Computed values

[PBEsol+D3(BJ)] BaCl2, slab model of the (110) surface, t ≈ 10 Å, outermost Ba atoms replaced with Ca: electron affinity = 2.22 eV
[DFT-LDA] ScBiSb2Se6, Cd on the Sc site in a sheet, 1-in-4 replacement (remark: doubtful): work function = 5.98 eV
[DFT (r2SCAN)] (0001) phenacite-type Ge3N4 surface, 7.7 Å thin film (remark: doubtful: it includes the strain energy of another functional's geometry): surface energy = 2.29 J/m2
[HSE06@PBE] (010) Si2N2O surface (Cmc21), 11.0 Å thin film: computed band gap = 4.60 eV
[DFT-LDA] (100) Nb2WMo2 surface (C2/m), 13.0 Å thin film: density of states within about 0.2 eV of the Fermi level = 0.650 states/eV per atom
[DFT (PBEsol)] W3Ge2Si4 (C2/m): volume = 13.9 Å³/atom
[DFT (PBEsol)] (010) K3Na2Cl5 surface (Immm), 9.1 Å thin film: ionization potential = 6.32 eV
[PET-OMat-S (machine-learned potential)] (11-20) Zn5S4Se surface (R3m), 3.8 Å thin film: surface energy = 0.27 J/m2
[DFT (PBEsol)] CaCuO2 (P4/mmm), neutral Cu vacancy, 32-atom cell, from the pure elements (remark: doubtful): formation energy = 1.40 eV
[DFT (PBE)] Ga2AlAs3 (P3m1), Bi on the As site (site 5 of 6), 16.7% Bi-doped: computed gap between filled and empty levels = 0.027 eV
[DFT (PBEsol)] (100) CaAgCoAs2 surface (I-4m2), 6.2 Å thin film: work function = 4.12 eV
[PBE+D3] LuInGaAlO6 (Cm) (remark: doubtful: the cell and its end members may not have kept one structure): energy of mixing from In2GaAlO6 and Lu2GaAlO6 in the Cm structure = -2.678 meV/atom
[DFT (PBEsol)] Sr2RuNbO6 (I4/m), neutral Nb-on-Sr antisite, 30-atom cell: density of states within about 0.4 eV of the Fermi level = 0.223 states/eV per atom, spin polarisation near the Fermi level = 7.00 %, net spin moment of the cell = 0.185 μB, largest spin moment on one atom = 0.150 μB
[DFT (PBEsol)] SnWO5 (Pm), Ta on the W site (site 1 of 2), 1-in-4 replacement: computed widest gap near the Fermi level = 1.791 eV, computed gap between filled and empty levels = 0.000 eV
[HSE06@PBE] (11-20) GaAlP2 surface (R3m), 3.9 Å thin film: electron affinity = 3.48 eV
[DFT (PBE)] Ru2GaBi (P21): density of states within about 0.2 eV of the Fermi level = 0.773 states/eV per atom
[DFT (PBEsol)] Ru2GeSi (P4/mmm), Al substituting for Ge, 1 in 8: substitution energy = -1.18 eV
[HSE06@PBE] (110) zinc blende ZnSe surface, 8.0 Å thin film: computed band gap = 2.87 eV [experimental value: bulk ZnSe (F-43m): band gap 2.67 eV (300 K, direct)]
[PBE+D3(BJ)] MoWS4 (C2/m), ultrathin sheet, 1L: ionization potential = 5.77 eV
[DFT (PBE)] In4NP2As (R3m), (11-20) surface, 8.2 Å film: mean distance to the nearest neighbour = 2.412 Å, distance between the film's outermost nuclei = 7.203 Å, shortest distance between two atoms = 2.101 Å
[rev-vdW-DF2] 3R-MoS2 (R3m), sheet, 1 layer: computed band gap = 1.73 eV
[PET-OMat-S (machine-learned potential)] (11-20) Li3InGa surface (R3m), 6.9 Å thin film: surface energy = 0.64 J/m2
[PBE+D3(BJ)] SbVSe4 (P2/m), sheet, 1 layer: density of states within about 0.2 eV of the Fermi level = 0.622 states/eV per atom
[PBE0@PBE] BAlN2, slab model of the (11-20) surface, about 9 Å thick, orientation given in the ordered crystal's axes, with antimony in place of the outermost aluminum: ionization potential = 6.09 eV